Formula	Symmetry	Case	Theory	Remark	Result
interstitial O2 in low-density a-InGaZnO4 (5.53 g/cm³)	-	charge -2, as a peroxide ion, with O bonded to In at 2.19 Å, In at 2.21 Å, and O bonded to Zn at 1.99 Å, Zn at 2.15 Å	r²SCAN	a learned potential made the glass	d_O–O 1.482 angstrom; highest harmonic LVM wavenumber of the defect in a rigid host 875 cm⁻¹; average Bader effective charge of the O in question -0.71 e
free-standing (-111) slab of monoclinic (P21/c) Hf0.5Zr0.5O2 with 6 cation layers	-	Hf and Zr in alternate planes, bare	LDA on r2SCAN+rVV10 geometries	not checked against measurements	surface energy (mean of both faces) 1.34 J m⁻²; E − E(bulk monoclinic P21/c) 306.4 meV per cation; absolute value of the vacuum-level discontinuity across the film 0.01 eV
amorphous TiO2 with 4.1 OH/nm²	-	reaction O-[C6H11]* + HfCl4 → O-HfCl3* + [C6H11]Cl at a full inhibitor layer of 3-hexyne (bound by hexyne + H* → C6H11*; 2.7 per nm²), less one molecule per cell,, 1.46 nm² cell	r2SCAN+rVV10	not checked against measurements; one patch of a glass that a learned potential made; the separated products may be too high	overall energy change of reaction from isolated reactants to isolated products -0.21 eV
the gas-phase ion-pair formation e⁻ + PHMe → PH⁻ + CH3⁺ + e⁻	-	-	ωB97M-V//ωB97X-D3(BJ)	not checked against measurements	reaction threshold energy from thermochemistry at 0 K 11.63 eV
diamond cubic Si	Fd-3m	H_i–Pd_Si, charge 0, spin 1/2, about C1 symmetry, nucleus: Si with 1 H at 1.70 Å, 3 Si at 2.32 to 2.37 Å and 1 Pd at 2.44 Å, 4.04 Å from the atom with the most spin	DD-PBE0 on HSE06 geometries	-	integrated spin magnetization in the atom's Voronoi volume 0.080 electrons
Ru(cyclo[C(CH(CH3)2)CHCHC(CH2)CHCH])(chd) adsorbed on Ru(0001)	-	chd: 1,3-cyclohexadiene	rev-vdW-DF2	-	Bader net charge Q_ads -0.74 e; adsorption-induced work function change at a coverage of one adsorbate per 1.59 nm² -1.46 eV; ω_max of the adsorbate (harmonic) 3033 cm⁻¹
thermal ALD of Mo on Mo(110) from MoO2I2, then HI, then H2	-	doses: 10 Pa for 2 s then 100 Pa for 10 s then 100 Pa for 10 s, with 5 s purges	a mean-field microkinetic model on rev-vdW-DF2 (worse than guessing on published processes)	this model missed its lab check; saturation is unsure, as dense layers rebuild the surface; no growth of Mo; that may be false, as this functional puts deposition too far uphill	net Mo GPC at 100 °C 0.00 atoms/nm²; net Mo GPC at 300 °C 0.00 atoms/nm²
amorphous In-Zn oxide (In:Zn = 2:1)	-	In atom (bonded to 6 O; 3.87 Å from the defect) at an O vacancy holding one H (charge -1; as H on metal; the missing O was bonded to 3 In and 1 Zn; nearest metals Zn at 1.8 Å, In at 1.8 Å, In at 2.2 Å, Zn at 2.9 Å and In at 3.2 Å)	r²SCAN	such values missed their lab check, which had only other elements; a learned potential made the glass; it may ionize in a larger cell; metals trap two of the electrons, and in HSE06 such forms are almost never as stable as charge +1	¹¹⁵In quadrupole coupling C_Q (eQV_zz/h) 230 MHz; EFG tensor asymmetry 0.62